1. aluminum–rhodium neutral-atom pair in isolation, lowest state found, E(AB) − E(A) − E(B): scalar-relativistic CCSD(T) (remark: not checked against measurements) interatomic potential at 1.1 Å 57.86 eV, interatomic potential at 1.2 Å 34.68 eV, interatomic potential at 1.3 Å 20.30 eV, interatomic potential at 1.4 Å 11.31 eV, interatomic potential at 1.5 Å 5.618 eV, interatomic potential at 1.6 Å 1.999 eV
2. germanium–gold neutral-atom pair in isolation, lowest state found, E(AB) − E(A) − E(B): scalar-relativistic Hartree-Fock (remark: not checked against measurements) interatomic potential at 1.4 Å 32.51 eV, interatomic potential at 1.5 Å 20.22 eV, interatomic potential at 1.6 Å 12.31 eV, interatomic potential at 1.8 Å 3.966 eV, interatomic potential at 2 Å 0.584 eV, interatomic potential at 2.2 Å -0.673 eV